Simulation summary

1. NaSr2GdTe4 (sodium strontium gadolinium telluride) (space group I4/mmm, #139): DFT (r2SCAN) formation energy -1.76 eV per atom
2. KBiTi2O6 (potassium bismuth titanium oxide) (space group I4mm, #107): HSE06 with spin-orbit coupling theoretical energy gap 3.90 eV [measured: K0.5Bi0.5TiO3 (alloy, P4mm): optical gap 3.01 eV (ceramic, direct-gap Tauc plot, UV-visible Tauc plot)]